DFT results

CaInAl (P-6m2); DFT (r2SCAN); small-sphere absorption in water over the 400–700 nm range 18 μm²/μm³; small-sphere absorption in water over the 700–1350 nm range 5.3 μm²/μm³
Gd-Ni-Sn compound GdNiSn (Pnma, no. 62); DFT (r2SCAN); small-sphere absorption in water over the 400–700 nm range 16 μm²/μm³; small-sphere absorption in water over the 700–1350 nm range 7.0 μm²/μm³
La-Rh-Al compound LaRh₂Al₂ (P4/nmm, no. 129); DFT (r2SCAN); small-sphere absorption in water over the 400–700 nm range 16 μm²/μm³; small-sphere absorption in water over the 700–1350 nm range 5.5 μm²/μm³
Mg-Ga-Al compound Mg₁₄GaAl (P6̄m2, no. 187); DFT (r2SCAN); small-sphere absorption in water over the 400–700 nm range 4.7 μm²/μm³; small-sphere absorption in water over the 700–1350 nm range 1.3 μm²/μm³
ScZr3C2 (P-3m1); DFT (r2SCAN); small-sphere absorption in water over the 400–700 nm range 15 μm²/μm³; small-sphere absorption in water over the 700–1350 nm range 9.0 μm²/μm³
Mg-Ag-Al compound Mg₂Ag₆Al (P4₂/mnm, no. 136); DFT (r2SCAN); small-sphere absorption in water over the 400–700 nm range 19 μm²/μm³; small-sphere absorption in water over the 700–1350 nm range 2.1 μm²/μm³
Ag-Zn compound AgZn₂ (C2/m, no. 12); DFT (r2SCAN); small-sphere absorption in water over the 400–700 nm range 12 μm²/μm³; small-sphere absorption in water over the 700–1350 nm range 2.6 μm²/μm³
lanthanum silver gold silicide (La₂AgAu₃Si₄) (P4̄m2, no. 115); DFT (r2SCAN); small-sphere absorption in water over the 400–700 nm range 14 μm²/μm³; small-sphere absorption in water over the 700–1350 nm range 6.6 μm²/μm³
SrMg2PtAu (I4mm); DFT (r2SCAN); small-sphere absorption in water over the 400–700 nm range 28 μm²/μm³; small-sphere absorption in water over the 700–1350 nm range 5.9 μm²/μm³
Zr-Mn-Cu compound Zr₄MnCu₃ (P4/mmm, no. 123); DFT (r2SCAN); small-sphere absorption in water over the 400–700 nm range 19 μm²/μm³; small-sphere absorption in water over the 700–1350 nm range 6.5 μm²/μm³
α-ThSi2-type Si₂Yb; DFT (r2SCAN); small-sphere absorption in water over the 400–700 nm range 18 μm²/μm³; small-sphere absorption in water over the 700–1350 nm range 4.4 μm²/μm³
C₅N₃Zr₈ (R3̄m, no. 166); DFT (r2SCAN); small-sphere absorption in water over the 400–700 nm range 14 μm²/μm³; small-sphere absorption in water over the 700–1350 nm range 17 μm²/μm³
alpha-Si₃Ta₅; DFT (r2SCAN); small-sphere absorption in water over the 400–700 nm range 15 μm²/μm³; small-sphere absorption in water over the 700–1350 nm range 5.2 μm²/μm³
calcium rhodium arsenide (CaRh₂As₂) (I4/mmm, no. 139); DFT (r2SCAN); small-sphere absorption in water over the 400–700 nm range 20 μm²/μm³; small-sphere absorption in water over the 700–1350 nm range 5.9 μm²/μm³
Rh-Cu-Al compound Rh₄CuAl₃ (R3̄m, no. 166); DFT (r2SCAN); small-sphere absorption in water over the 400–700 nm range 16 μm²/μm³; small-sphere absorption in water over the 700–1350 nm range 6.1 μm²/μm³
Ca-Ag-Zn compound Ca₂Ag₂Zn₃ (C2/m, no. 12); DFT (r2SCAN); small-sphere absorption in water over the 400–700 nm range 27 μm²/μm³; small-sphere absorption in water over the 700–1350 nm range 3.5 μm²/μm³
hafnium niobium carbide (HfNb₂C₂) (Immm, no. 71); DFT (r2SCAN); small-sphere absorption in water over the 400–700 nm range 14 μm²/μm³; small-sphere absorption in water over the 700–1350 nm range 6.5 μm²/μm³
Mg14ZrNi (P-6m2); DFT (r2SCAN); small-sphere absorption in water over the 400–700 nm range 12 μm²/μm³; small-sphere absorption in water over the 700–1350 nm range 2.7 μm²/μm³
Ba-Mg-Sn compound BaMg₆Sn₆ (Immm, no. 71); DFT (r2SCAN); small-sphere absorption in water over the 400–700 nm range 11 μm²/μm³; small-sphere absorption in water over the 700–1350 nm range 3.8 μm²/μm³
calcium lanthanum indium carbide (CaLa₂InC) (P4/mmm, no. 123); DFT (r2SCAN); small-sphere absorption in water over the 400–700 nm range 19 μm²/μm³; small-sphere absorption in water over the 700–1350 nm range 8.8 μm²/μm³
Nb-W-Sn compound Nb₁₂WSn₃ (Pmmm, no. 47); DFT (r2SCAN); small-sphere absorption in water over the 400–700 nm range 12 μm²/μm³; small-sphere absorption in water over the 700–1350 nm range 3.5 μm²/μm³
Ta-Nb-Ir compound TaNb₂Ir₃ (P4/mmm, no. 123); DFT (r2SCAN); small-sphere absorption in water over the 400–700 nm range 8.0 μm²/μm³; small-sphere absorption in water over the 700–1350 nm range 7.3 μm²/μm³
Pt-Ag-Au compound Pt₃AgAu₂ (P3̄m1, no. 164); DFT (r2SCAN); small-sphere absorption in water over the 400–700 nm range 19 μm²/μm³; small-sphere absorption in water over the 700–1350 nm range 4.0 μm²/μm³
Sn2Se2S (Immm); r2SCAN+rVV10; small-sphere absorption in water over the 400–700 nm range 12 μm²/μm³; small-sphere absorption in water over the 700–1350 nm range 8.3 μm²/μm³